optB88-vdW//rev-vdW-DF2 gives the reaction of surface-bound Si2H6 with one chlorine adatom to yield SiH3SiH2 and HCl, both adsorbed, on the Si-terminated (210) face of TiSi (b axis shortest, a axis longest) (remark: not checked against measurements; an adsorbate has partly split) a ΔEr (each adsorbed species calculated separately) of 1.04 eV.
DFT-LDA gives ZrO2 (polar orthorhombic Pca2₁) doped with Sr on 6.25% of the cation sublattice and charge-balanced by vacancies on 3.12% of O sites (stress-free, one quasi-random Zr30Sr2O62 cell, single domain, axis 1 the long one and 3 along the polarization as counted from fluorite) (remark: not checked against measurements) an elastic constant C11 of 358 GPa, an elastic constant C22 of 343 GPa, an elastic constant C33 of 344 GPa, an elastic constant C23 of 119 GPa, an elastic constant C13 of 125 GPa and an elastic constant C12 of 151 GPa.
RPBE//rev-vdW-DF2 gives the reaction NH3* → NH2* + H* on Si-terminated ZrSi2(021) (axes c < a < b) (remark: not checked against measurements) a ΔEr (each adsorbed species calculated separately) of -0.92 eV.
ωB97X-D3(BJ) gives gaseous CaMe2⁻ (doublet, anion of: dimethylcalcium) a center-to-ligand Ca-C separation of 2.446 Å and a C-Ca-C bond angle of 116 deg.
optB88-vdW//rev-vdW-DF2 predicts that the elementary step CH3I* → CH3* + I* at the N/Ti-terminated (100) surface of TiN (remark: the same calculation in rev-vdW-DF2 missed its lab check) has a barrier height from the adsorbed reactant to the transition state of 0.24 eV and an apparent activation barrier, referenced to the gas-phase reactant of -0.38 eV.
r2SCAN meta-GGA gives a freestanding 0.47 nm thick membrane with (110) surface orientation, made of Nb [Im-3m] (2 atomic layers, 300 K, current along [1-1-1]) (remark: not checked against measurements) a ballistic Landauer conductance per unit width at μ − EF = -0.2 eV of 9.36 G₀/nm, a ballistic Landauer conductance per unit width at μ − EF = -0.1 eV of 9.87 G₀/nm, a ballistic Landauer conductance per unit width at μ − EF = +0.1 eV of 9.71 G₀/nm and a ballistic Landauer conductance per unit width at μ − EF = +0.2 eV of 9.62 G₀/nm.
rev-vdW-DF2 gives Rh(CH3C(O)CHC(CH2)O)(acac)2 adsorbed on Rh(111) precovered with 15.9 Si per nm² (1.57 nm² cell, acac: acetylacetonate) a Bader net charge Q_ads of -5.32 e, a change in work function due to adsorption of -1.15 eV and a highest harmonic wavenumber of the adsorbate of 3101 cm-1.
HSE06 (relaxed in HSE06) gives interstitial O in amorphous In-Zn-O with an In/Zn atomic ratio of 5/1 (at a site where it rests at charge 0 as a peroxide ion, with O bonded to In at 2.13 Å, In at 2.21 Å, and O bonded to In at 2.14 Å, In at 2.33 Å, In at 2.63 Å, Fermi level at the conduction band minimum, against ½O2) (remark: a learned potential made the glass; not checked against measurements, and a related check on crystals missed; one site in one model) a ΔEf (charge 0) of 0.89 eV, a ΔEf (charge -1) of 1.01 eV and a ΔEf (charge -2) of 0.10 eV.
B2GP-PLYP-D3(BJ)//ωB97X-D3(BJ) gives dissociative ionization of gaseous CHBr into CBr + H⁺ + 2 e⁻ by electron impact (remark: this method's mean absolute error is over its lab check's limit; a ground state's spin is unsure) a thermodynamic threshold energy at 0 K of 16.90 eV.
harmonic transition-state theory on optB88-vdW//rev-vdW-DF2 gives the reaction I2* → 2 I* on Si-terminated NiSi2(111) (remark: the same calculation in rev-vdW-DF2 missed its lab check on barriers; no saddle was found on the path) a log₁₀(k_−1/s⁻¹), reverse step, per site with θ = 1 for each reacting adsorbate, T = 300 °C of -3.2 and a log10 of the reaction probability per gas-surface collision at 300 °C of 0.0.
CCSD(T)//ωB97X-D3(BJ) predicts that gaseous GeH(NH2)2 (name: diamidohydridogermanium) (remark: not checked against measurements) has a VIE of 7.31 eV, an IE_ad of 6.23 eV, a vertical electron affinity of 0.64 eV, an electron affinity (adiabatic) of 1.46 eV and an anion vertical detachment energy of 2.39 eV.
r²SCAN+rVV10 gives a substrate-free film of 26 cation planes cut parallel to (210) from a halite-type MgO crystal (Fm-3m) (bare) (remark: this method missed its lab check) a percent change in the distance between cation planes 13 and 14 with respect to the bulk (counting inward from each surface and averaging the two) of 0.0 %.